Computed values

HNiOCl in R3m, (010) surface, 8.1 Å film
functional: DFT-r2SCAN
surface energy: 0.4 J/m²

La6Ru6Zn2Cd in Immm
functional: DFT-PBEsol
density of states within about 0.4 eV of the Fermi level: 0.794 states/eV per atom
energy of mixing from La2Ru2Zn and La2Ru2Cd in the Immm structure: 5.383 meV/atom

YCu4 in I4/mmm, (001) face, d_slab = 8.9 Å
functional: PET-OMAD-S (machine-learned potential)
surface energy: 1.2 J/m²

Pd2AuGa2 in P4/mbm, Cd_{Au}, substitution level 1/6
functional: DFT-HSE06
remark: doubtful
density of states within about 0.4 eV of the Fermi level: 0.206 states/eV per atom

Nb5Al3 in I4/mcm, (101) face, d_slab = 6.8 Å
functional: vdW-DF3-opt2
remark: doubtful: it includes the strain energy of another functional's geometry
surface energy: 2.3 J/m²

Ga3Al2NP4 in Cm, (010) face, d_slab = 5.6 Å
functional: DFT-r2SCAN
ionization energy: 5.7 eV

InAl3As4 in P3m1, (11-20) face, d_slab = 4.1 Å
functional: DFT-r2SCAN
surface energy: 0.6 J/m²

MgLaIrGe2 in I-4m2, (100) face, d_slab = 6.2 Å
functional: BEEF-vdW
density of states within about 0.2 eV of the Fermi level: 0.752 states/eV per atom

Ti2W5 in R-3m
functional: DFT-PBEsol
formation energy: -0.1 eV per atom

CaY2Se4 in Imma, (110) face, d_slab = 8.7 Å
functional: DFT-HSE06
surface energy: 0.4 J/m²

RhPdAs in P-62m, (10-10) face, d_slab = 16.7 Å
functional: DFT-HSE06
computed band gap: 0.0 eV

scheelite LuNbO4 in I41/a, (001) surface, 10.7 Å film
functional: rev-vdW-DF2
electron affinity: 3.9 eV